{"compound": "Ni₂Co₄Ir", "space_group": "Cm", "method": "PET-OMat-S (machine-learned potential)", "bulk modulus [GPa]": 182}